DFT results

Q: What does r2SCAN+rVV10 give for the etch step (*Si)GeH2F + HF(g) + H2O(g) → *SiH + GeH2F2(g) + H2O(g) (HF breaking the last Ge-Si back bond, with H2O as the proton's relay) on Si(111) surface with each topmost Si atom bonded to one H atom (lateral cell size: 1.15 nm²)?
A: The change in surface-normal dipole per cell at the TS vs. the pre-reaction surface (outward positive) is 0.04 e Å, the Hirshfeld charge on the reacting Si atom at the transition state is 0.02 e, the Hirshfeld charge on the reacting Ge atom at the transition state is 0.37 e, the Hirshfeld charge on the reacting F atom at the transition state is -0.25 e, the Hirshfeld charge on the reacting O atom at the transition state is -0.16 e and the change in outward dipole moment per cell after the reaction step and removal of any gaseous product, relative to the surface before the step is 0.12 e Å.

Q: What does r2SCAN+rVV10 give for the etch step (*O)2Si(OH)2 + H2O(g) + NH3(g) → (*O)Si(OH)3 + *OH + NH3(g) (H2O breaking the Si-O back bond, with NH3 as the proton's relay; once the site has reacted with 1 H2O) on amorphous SiO$_{2}$ with a surface OH density of 4.1 nm⁻² (initial d(Si-O) = 1.61, 1.63, 1.63, 1.63 Å at the reacting Si, 1.63 Å bond broken, cell area 1.45 nm²) (remark: one patch of a glass that a learned potential made; one site of one small amorphous model; the surface is metastable, as it has a lower form)?
A: The change in outward dipole moment per cell after the reaction step and removal of any gaseous product, relative to the surface before the step is 0.01 e Å.

Task: estimate the r2SCAN+rVV10 result for the etch step *Mg + *OH + HBr(g) → *Mg-Br + H2O(g) (HBr turning OH into H2O) on hydroxylated MgO(111), with 13.1 bridging OH per nm² (lateral cell size: 0.91 nm²).
Answer: change in outward dipole moment per cell after the reaction step and removal of any gaseous product, relative to the surface before the step -0.70 e Å

Task: estimate the r2SCAN+rVV10 result for the etch step (*Ge)2(*GeF)GeF + HF(g) → (*Ge)(*GeF)GeF2 + *GeH (HF breaking the Ge-Ge back bond) on Ge(100)(2×1) with two F atoms per dimer (one on each Ge) (lateral cell size: 1.28 nm²).
Answer: change in surface-normal dipole per cell at the TS vs. the pre-reaction surface (outward positive) 0.07 e Å, Hirshfeld charge on the reacting F atom at the transition state -0.09 e, Hirshfeld charge on the reacting H atom at the transition state 0.07 e and out-of-plane dipole change per cell with the reaction products still adsorbed (relative to the surface before reaction, positive outwards) -0.05 e Å

Task: estimate the r2SCAN+rVV10 result for the etch step (*Br)2(*O)3AlBr → the surface without it + AlBr3(g) (AlBr3 leaving; once the site has reacted with 3 HBr) on bare α-Al$_{2}$O$_{3}$(0001) slab (lateral cell size: 1.37 nm²) (remark: the saddle covers only part of the step).
Answer: change in surface-normal dipole per cell at the TS vs. the pre-reaction surface (outward positive) -0.10 e Å

Task: estimate the r2SCAN+rVV10 result for the etch step (*N)2(*NH)Si(SH) + H2O(g) → (*N)2Si(OH)(SH)···*NH2 (H2O adding across the Si-N back bond (to *NH)) on β-Si$_{3}$N$_{4}$(0001) with a mixed termination of 6.0 NH$_{2}$ nm⁻² and 6.0 NH nm⁻² (lateral cell size: 1.50 nm²).
Answer: out-of-plane dipole change per cell with the reaction products still adsorbed (relative to the surface before reaction, positive outwards) -0.11 e Å

Task: estimate the r2SCAN+rVV10 result for the etch step *NH + HF(g) → F (on 1 Ga) + *NH-H (HF splitting its H-F bond; once the site has reacted with 1 HF) on bare (10$\bar{1}$0)-oriented GaN substrate (lateral cell size: 0.99 nm²).
Answer: out-of-plane dipole change per cell with the reaction products still adsorbed (relative to the surface before reaction, positive outwards) -0.20 e Å

Task: estimate the r2SCAN+rVV10 result for the reaction O-H* + WF6 → O-WF5* + HF (first ligand exchange) on hydroxylated monoclinic ZrO2(-111), with 4.5 bridging OH per nm² (1.33 nm² cell) (remark: other bonds change too).
Answer: out-of-plane dipole moment change per cell from the starting surface to the transition state (outward positive) -0.67 e Å